r²SCAN+U predicts that Cu6ThO8 (Fm-3m) has a maximum local moment m_max of 0.62 μB, a Js of 0.00 T and an E(lowest non-FM order) − E(FM) of -54 meV per magnetic atom. DFT (r2SCAN) predicts that VAuCu2Se4 (No. 164) (remark: the magnetic order is undecided) has a maximum local moment m_max of 1.76 μB, a Js of 0.12 T, an abs((N_↑ − N_↓)/(N_↑ + N_↓)) at EF of 33 % and an E(lowest non-FM order) − E(FM) of 2 meV per magnetic atom. DFT (r2SCAN) gives GaV6Si (No. 200) a maximum local moment m_max of 0.27 μB, a Js of 0.26 T and an abs((N_↑ − N_↓)/(N_↑ + N_↓)) at EF of 41 %. r²SCANh gives VNbCrO6 (No. 149) a maximum local moment m_max of 2.35 μB, a Js of 0.00 T and an E(lowest non-FM order) − E(FM) of -5 meV per magnetic atom. r²SCAN+U gives Mo2ZnO4 (No. 74) a maximum local moment m_max of 1.73 μB and a Js of 0.00 T. r²SCAN+U predicts that PtCu2Y2Ba3O10 (No. 12) has a maximum local moment m_max of 0.64 μB, a Js of 0.00 T and an E(lowest non-FM order) − E(FM) of -3 meV per magnetic atom. DFT (r2SCAN) gives inverse spinel magnesium cobaltite (No. 74) a maximum local moment m_max of 2.68 μB, a Js of 0.00 T and an E(lowest non-FM order) − E(FM) of -39 meV per magnetic atom. hybrid DFT (HSE06) gives Au3GdO6 (No. 157) (remark: the magnetic order is undecided) a maximum local moment m_max of 6.92 μB, a Js of 0.61 T and an E(lowest non-FM order) − E(FM) of 0.0 meV per magnetic atom. r²SCAN+U gives NbFe5O10 (No. 2) a maximum local moment m_max of 3.94 μB, a Js of 0.34 T and an E(lowest non-FM order) − E(FM) of -192 meV per magnetic atom. r²SCAN+rVV10 gives AlVO4H2 (No. 12) a maximum local moment m_max of 1.52 μB, a Js of 0.00 T and an E(lowest non-FM order) − E(FM) of -3 meV per magnetic atom. DFT (r2SCAN) predicts that Mn2AsF (I212121) has a maximum local moment m_max of 4.15 μB, a Js of 0.00 T and an E(lowest non-FM order) − E(FM) of -179 meV per magnetic atom. DFT (r2SCAN) predicts that NaV2Co2Sb3 (P3m1) has a maximum local moment m_max of 0.53 μB, a Js of 0.00 T and an E(lowest non-FM order) − E(FM) of -5 meV per magnetic atom. r²SCAN+rVV10 gives Pa2SrB2O8 (No. 166) (remark: the magnetic order is undecided) a maximum local moment m_max of 0.69 μB, a Js of 0.17 T and an E(lowest non-FM order) − E(FM) of 0.0 meV per magnetic atom. r²SCAN+U gives cupric oxide (CuO) (No. 180) a maximum local moment m_max of 0.61 μB, a Js of 0.00 T and an E(lowest non-FM order) − E(FM) of -68 meV per magnetic atom. In the lab, CuO (C2/c) shows an ordered moment of 0.65 μB (for Cu). DFT (r2SCAN) predicts that FePaSb (No. 216) has a maximum local moment m_max of 0.77 μB and a Js of 0.00 T. r²SCAN+U predicts that Co3CuO4 (No. 140) has a maximum local moment m_max of 2.59 μB, a Js of 0.00 T and an E(lowest non-FM order) − E(FM) of -56 meV per magnetic atom.